[DFT (r2SCAN)] RuCuAl (110) (F-43m), 7.9 Å thin film: average distance from each atom to its closest neighbor = 2.432 Å, slab thickness between the outermost nuclei = 6.601 Å, separation of the closest pair of atoms = 2.375 Å